Computed values

NiAl [Pm-3m], K migration by the vacancy mechanism, on Ni's site, paired with a vacancy of Ni | r²SCAN (remark: not checked against measurements; may not be converged with the cell's size) | solute–vacancy binding energy (positive = attractive) 0.26 eV
amorphous indium gallium zinc oxide with an atomic ratio of In:Ga:Zn = 1:3:6, Zn atom (with a share of the trapped electrons; neighbours O at 2.00, 2.04 and 2.09 Å; nearest metal Ga at 2.37 Å; 5.36 Å from the defect) at an O vacancy holding one H (charge -1; as H on metal; the missing O was bonded to 2 Ga and 2 Zn; nearest metals Zn at 1.8 Å, Zn at 2.2 Å, Ga at 2.7 Å, Ga at 3.1 Å and Ga at 3.4 Å) | r²SCAN (remark: such values missed their lab check; a learned potential made the glass; it may ionize in a larger cell; metals trap two of the electrons, and in HSE06 such forms are almost never as stable as charge +1) | nuclear quadrupole coupling constant C_Q of ⁶⁷Zn 30.9 MHz | EFG asymmetry parameter η 0.51
Fd-3m diamond containing 5.5×10²¹ cm⁻³ of substitutional Sb (3.12% of all C sites), neutral dopants in a periodic supercell, undoped r2SCAN lattice parameters, without SOC | LAK on r2SCAN geometries (remark: not checked against measurements) | VBM shift upon doping, with host-core alignment 0.307 eV | VBM spectral weight 80 % | projection of the VBM state onto Sb 14 % | CBM energy of the doped crystal relative to the pristine CBM, after alignment at the host cores -0.303 eV | band-unfolding weight of the CBM state 90 % | Sb character of the CBM 19 %
fluorinated wurtzite ZnO(10-10), with 11.9 F per nm², Br atom (bonded to 2 Zn of the surface; accepting an H bond from O) of reacted HBr (split into Br (on Zn) and H (on O)), coverage 0.75 per nm² | r2SCAN+rVV10 (remark: the surface is metastable, as it has a lower form; other products may be lower) | shortest Br(adsorbate)–Zn(surface) bond length 2.38 Å | length of the longest bond from bromine to surface zinc 2.67 Å | hydrogen-bond distance to the H of the donor O–H group 2.56 Å | vertical offset Δz from the highest non-H atom of the pre-adsorption surface 0.0 Å
bulk InSb (F-43m) in which 6.25% of the antimony sites are occupied by oxygen (impurity density 9.0×10²⁰ cm⁻³), periodic doping, neutral charge state, lattice vectors held at pristine r2SCAN+rVV10 values, SOC off | HSE06 on r2SCAN geometries (remark: not checked against measurements; its carriers are neither clearly free nor bound) | VBM shift upon doping, with host-core alignment -0.139 eV | VBM spectral weight 79 % | projection of the VBM state onto O 1.5 %
third transition state in the aqueous cleavage of the Si-O bond of SiF3-OTi(OH)3 (a cluster model of a silicate of Ti) by H3PO4, 3 further explicit waters, etchant at 1 mol/L, associative path; at this point: Si-O breaks | B3LYP-D4/C-PCM (remark: the vibrations don't confirm a saddle) | length of the Si–O bond to the leaving group 2.549 Å | magnitude of the imaginary vibrational frequency 28 cm^-1
gas-phase proton-transfer reaction RhF6 + HCl → RhClF5 + HF | PBE0-D3(BJ)//ωB97X-D3(BJ) (remark: the same calculation in ωB97M-V missed its lab check on transition metals' reaction enthalpies) | 298 K reaction enthalpy -38.7 kJ/mol
clean MgO(100) surface, ordered monolayer of the sulfonic acid C10H5F17O3S (R-SO3H → RSO3* + H*, R = 1H,1H,2H,2H-perfluorodecyl, H* on a surface anion), areal density 2.84 nm⁻², 1-molecule supercell | r2SCAN+rVV10 on rev-vdW-DF2 geometries (remark: not checked against measurements) | ΔE_rxn per molecule (vs uncoated surface + gas, negative if favourable) -3.08 eV
a-GaZnO (Ga:Zn = 5:1), O atom (neighbours Ga at 1.85 Å (which has 4 O), Ga at 1.92 Å (4 O), Ga at 1.99 Å (4 O); 2.22 Å from the defect) at an O vacancy (charge +2; the missing O was bonded to 4 Ga; nearest metals Ga at 1.9 Å, Ga at 2.1 Å, Ga at 2.2 Å, Ga at 2.4 Å and Ga at 3.6 Å) | r2SCAN with half a core hole (remark: such values missed their lab check; a learned potential made the glass) | defect-induced shift of the same atom's O K-edge onset 0.18 eV | O K-edge absorption centroid shift relative to the same atom without the defect -0.52 eV
rhombohedral perovskite lanthanum aluminate, Co interstitial defect (Co_i), growth conditions chosen to minimise the dopant's formation energy, Co chemical potential 0 eV referenced to the element | r2SCAN with HSE06 band edges (remark: a lower state may be missing; the defect may not keep this charge in a larger cell; an unsure finite-size correction; not checked against measurements) | defect formation energy at the valence band maximum (q = +4) -1.04 eV
amorphous indium gallium zinc oxide with an atomic ratio of In:Ga:Zn = 1:1:2, Zn atom (bonded to 5 O; 3.73 Å from the defect) at an O vacancy holding one H (charge -1; as H on metal; the missing O was bonded to 2 In and 2 Zn; nearest metals Zn at 1.7 Å, Zn at 2.0 Å, In at 2.1 Å, In at 2.1 Å and In at 3.1 Å) | r²SCAN (remark: not checked against measurements; a learned potential made the glass; it may ionize in a larger cell; metals trap two of the electrons, and in HSE06 such forms are almost never as stable as charge +1; without the cell's charged background, about 0.2 eV higher per unit of positive charge; with the core hole its sign may differ) | initial-state chemical shift of the Zn 1s binding energy from its mean in the defect-free film -0.24 eV | initial-state contribution to the Zn 1s binding energy shift, referenced to the same atom with no defect present -0.33 eV
amorphous In-Ga-Zn oxide (In:Ga:Zn = 1:4:1), Ga atom (neighbours O at 1.86, 1.96, 2.01 and 2.03 Å; H at 1.57 Å; nearest metal Ga at 2.90 Å; 1.57 Å from the defect) at an O vacancy with one H 2.6 Å away (charge -1; as H on metal; the missing O was bonded to 1 In and 2 Ga; the metals nearest to the vacant site are Ga at 1.4 Å, In at 1.9 Å, Ga at 2.1 Å, Zn at 3.1 Å and Ga at 3.4 Å) | LAK ΔSCF on r2SCAN geometries (remark: not checked against measurements; a learned potential made the glass; metals trap two of the electrons, and in HSE06 such forms are almost never as stable as charge +1; without the cell's charged background, about 0.2 eV higher per unit of positive charge) | core-electron binding energy shift ΔCEBE of Ga 2p from the Ga mean in the defect-free film -0.76 eV
vacuum-separated HfO2 (001) slab containing 6 cation layers and constructed from the monoclinic structure (space group P21/c), 2x1 cell, bare film, Nd-doped at 2 Hf sites with 1 O vacancy, cell area 53 Å², dopants in the 2nd cation layer | r2SCAN on r2SCAN+rVV10 geometries (remark: the same calculation in r2SCAN+rVV10 missed its lab check; the doped film is only metastable with the dopants in the middle) | segregation energy from the film center, negative if favorable -0.310 eV per Nd
InAl3P4 [P-43m], C on P's site, an ordered alloy, in the growth that favours it most, with chemical potentials relative to the elements of 0 eV for C and -0.76 eV for P | r2SCAN with HSE06 band edges + a hydrogenic model with r2SCAN's band mass (remark: not checked against measurements) | defect formation energy at the valence band maximum (q = 0) 2.65 eV
outward diffusion of B at the N-terminated ε-TaN(10-11) surface, B areal density 1.2 nm⁻², from the energetically preferred site 2.15–4.3 Å below the surface to that in the top 2.15 Å | rev-vdW-DF2 (remark: not checked against measurements; the saddle leads to a state with a displaced host atom; not the effective barrier, as the route passes a lower minimum that would trap the atom) | transition-state energy relative to the initial state, excluding zero-point energy 1.36 eV
isolated Co adatom on Ru(0001) with 25% W in the top layer | transition-state theory on PBEsol with r2SCAN+rVV10's prefactor (remark: not checked against measurements; the added element's arrangement is assumed) | adatom hop rate per path along the easy diffusion direction at 25 °C 1.6e+07 s⁻¹ | adatom hop rate per path along the easy diffusion direction at 100 °C 1.8e+08 s⁻¹ | adatom hop rate per path along the easy diffusion direction at 250 °C 2.8e+09 s⁻¹ | adatom hop rate per path along the easy diffusion direction at 400 °C 1.3e+10 s⁻¹
β-Si3N4 [P63/m], C on Si's site next to a vacancy of Si, in its lowest form at each charge | DD-r2SCAN (remark: the spin is unsure; the supercell may bias an open shell's anisotropy; not checked against measurements) | minimum principal component of the elastic dipole tensor for q = 0 (positive = expansive) -13.5 eV | P_2 (q = 0), elastic dipole tensor eigenvalue with P_1 ≤ P_2 ≤ P_3 (positive for expansion) -11.2 eV | largest principal value of the elastic dipole tensor in charge state 0 (positive for lattice expansion) 15.4 eV
CH3-precovered Mo(110) (7.1 CH3 per nm²) with adsorbed MoF5, surface cell area 1.12 nm² | optB88-vdW//rev-vdW-DF2 (remark: the same calculation in rev-vdW-DF2 missed its lab check on clean surfaces; the layer rearranges into a higher form than its reference, and a lower one may exist) | adsorption energy ΔE_ads (exothermic negative) -2.74 eV
bare β-Mo2N(001), recoil ejection of Mo from the surface, Mo sitting 0.43 Å below the top atom, 2-fold coordinated to substrate N, one run after a 7.835 eV kick straight out along the normal, lateral cell area 1.44 nm², 0 K | r2SCAN molecular dynamics | net upward shift of the molybdenum atom 14.6 fs into the trajectory 0.56 Å | net upward shift of the molybdenum atom 27.37 fs into the trajectory 1.01 Å | net upward shift of the molybdenum atom 44.12 fs into the trajectory 1.52 Å | net upward shift of the molybdenum atom 63.76 fs into the trajectory 2.01 Å | net upward shift of the molybdenum atom 89.03 fs into the trajectory 2.50 Å | net upward shift of the molybdenum atom 122.71 fs into the trajectory 3.03 Å
(V_O + F) near the interface of amorphous SiO2 with overlying orthorhombic Hf0.5Zr0.5O2(100), a-SiO2 side of interface 1, d = 1.9 Å | r²SCAN (remark: one site in one model; the same calculation in HSE06 missed its lab check) | ε(+1/-1) − E_VBM (orthorhombic Hf0.5Zr0.5O2) 2.50 eV
an O vacancy near the interface of amorphous SiO2 on amorphous InGaZnO4 (model 2), 6.6 Å into the amorphous InGaZnO4 from interface 1 | TASK (remark: one site in one model; one charge is only metastable; the glass itself may hold the carrier; the defect moves or rebonds away from this site; a lower structure may be missing; the same calculation in HSE06 missed its lab check) | +2/0 trap level above the valence band edge of amorphous InGaZnO4 3.10 eV
a-InGaZnO4 terminated by OH at an areal density of 6.9 nm⁻², band of the O-H stretch of OH bonded to Ga and Mo (one mode per cell) at the reacting site after the step O-H* + MoO2Cl2 → O-MoO2Cl* + HCl, cell area 1.2 nm² | PBEsol (remark: not checked against measurements; one small patch, and a learned potential made the glass; the product may have lower forms; rough, from few k-points) | absolute IR intensity A per cell (E ∥ surface, both directions summed) 45 km/mol
diamond-cubic Ge [Fd-3m], Sb on Ge's site next to a vacancy of Ge, at the measured lattice, charge 0, spin 1/2, about Cs symmetry, nucleus: Ge with 4 Ge at 2.45 to 2.49 Å, 5.98 Å from the atom with the most spin, mean of 2 alike | DD-PBE0 on HSE06 geometries (remark: the isotropic part lacks core polarization) | isotropic hyperfine coupling A_iso of the ⁷³Ge nucleus -14.0 MHz | b(⁷³Ge) (hyperfine tensor with A∥ = a + 2b) -1.00 MHz
RhCl(PF3)2* → Rh(PF3)2* + Cl* on Rh(111) precovered with 23.5 B/nm², surface cell area 1.57 nm² | harmonic transition-state theory on r2SCAN+rVV10//rev-vdW-DF2 (remark: the same calculation in rev-vdW-DF2 missed its lab check on clean surfaces' barriers; the surface itself rearranges; a bond is so stretched that an adsorbate may be little more than its pieces; the layer rearranges into a higher form than its reference, and a lower one may exist; it may split as it lands; the layer has a lower arrangement that the search missed; the search may have missed a lower arrangement of the layer; no saddle, and the path may rise further; the slab's lower magnetic state isn't used; may be too fast, as any rise to the separated fragments isn't counted) | lg(k_fwd/s⁻¹) at 200 °C 10.0 | lg(k_fwd/s⁻¹) at 300 °C 10.4 | lg(k_fwd/s⁻¹) at 400 °C 10.6